{"compound": "bare TiN(100)", "system": "surface Ti atom (bonded to 5 N, and to O of the adsorbate; 0.1 Å below the adsorbate-free surface's top heavy atom; one of 2 alike) beside intact adsorbed hexafluoroacetylacetone (enol), coverage 0.86 per nm²", "method": "PBEsol ΔSCF on r2SCAN+rVV10 geometries", "remark": "its lab check passed, but had no case like this; at best metastable, as a reacted form is lower", "binding energy offset of the titanium 2p3/2 photoemission peak from the substrate's own peak [eV]": 0.22}